| Formula | Case | Theory | Remark | ¹¹⁵In quadrupolar coupling constant C_Q [MHz] | EFG asymmetry parameter η |
|---|---|---|---|---|---|
| amorphous InGaZnO4 of low density (4.75 g/cm³) | In atom (bonded to 6 O; 2.78 Å from the defect) at interstitial H (charge +1; as a hydroxyl; nearest metals In at 2.8 Å, In at 2.8 Å, Ga at 2.8 Å, In at 2.9 Å and Ga at 2.9 Å) | DFT-r2SCAN | such values missed their lab check, which had only other elements; a learned potential made the glass | 219 | 0.67 |